Calculated properties

Calculations on ordered W$_{0.5}$Mo$_{0.5}$SeTe in No. 156 (+4.5% shear deformation between [11-20] and [0001]) with PBE+D3(BJ) yield a mean distance to the nearest neighbour of 2.595 Å, a shortest distance from Se to its first shell of neighbours of 2.534 Å and a longest distance from Se to its first shell of neighbours of 2.551 Å.
With DFT-r2SCAN, we obtain for YScO$_3$ in No. 161 (ε = -2.25% along [0001], all other strain components zero) a calculated band gap of 4.99 eV. Experimentally, YScO3 (amorphous) has a band gap of 6.0 eV (film).
With DFT-PBEsol, we obtain for ordered Mg$_{0.5}$Cd$_{0.5}$Se in No. 156 a lowest optical phonon at the zone centre (negative if imaginary) of 22.13 cm⁻¹.
Calculations on Sr$_2$SbNbO$_6$ in No. 123 with SevenNet-l3i5 (machine-learned potential) yield an elastic constant C44 of 35.20 GPa.
With DFT-HSE06, we obtain for a sheet of ordered GeS$_{0.5}$Se$_{0.5}$ (uniaxial strain of +4% parallel to the shortest primitive vector, no Poisson relaxation) a calculated band gap of 1.65 eV.
With DFT-HSE06, we obtain for In$_2$Sc$_2$YN$_5$ in No. 44 ((001) in-plane biaxial strain of -0.8%) a calculated band gap of 2.27 eV.
Calculations on MgBaF$_2$I$_2$ in No. 8 with PET-MAD-S 1.6 (machine-learned potential) (remark: without LO-TO splitting) yield a top optical phonon of 455 cm⁻¹.
With DFT (LDA), we obtain for BeCdSeTe in No. 156 a calculated band gap of 0.53 eV.
Calculations on ordered Ge$_{0.0625}$Si$_{0.9375}$ in No. 156 (+2.4% shear deformation between [0001] and [11-20]) with DFT-PBEsol yield a mean distance to the nearest neighbour of 2.349 Å, a shortest distance from Ge to its first shell of neighbours of 2.364 Å and a longest distance from Ge to its first shell of neighbours of 2.408 Å.
With DFT-PBEsol, we obtain for HfAl$_2$CaO$_6$ in No. 155 a calculated band gap of 3.87 eV.
With PBE0@PBE, we obtain for ordered Ge$_{0.5}$Si$_{0.5}$O$_2$ in No. 82 a calculated band gap of 7.57 eV.
Calculations on ordered Ga$_{0.75}$Al$_{0.25}$P$_{0.25}$As$_{0.75}$ in No. 38 (ε_[010] = +1.6%, uniaxial) with GFN1-xTB (tight binding) yield an energy relative to the unstrained cell of 1.313 meV/atom and a uniaxial stress, positive in tension of 1.153 GPa.